{"formula": "Nd11As12Se11", "sg": "C2/m", "xc": "r2SCAN+rVV10", "formation enthalpy [eV atom⁻¹]": -1.65}
{"formula": "alpha-As2Te3", "sg": "C2/m", "xc": "r2SCAN+D4", "Wulff-averaged surface energy [J/m2]": 0.24, "Wulff area fraction of the main facet family [%]": 29, "Wulff shape flatness": 1.43, "elongation of the equilibrium crystal shape": 1.43, "formation energy E_f of 5 nm NPs [eV atom⁻¹]": 0.058}